DFT results

4H-SiC in P63mc, interstitial F, 4H polytype, charge +1; HSE06; nearest-neighbor F–C distance 1.46 Å; nearest-neighbor F–Si distance 1.69 Å; separation of fluorine from its 2nd nearest neighbouring carbon atom 2.30 Å; F–Si distance (2nd to 3rd nearest Si atoms) 2.41 Å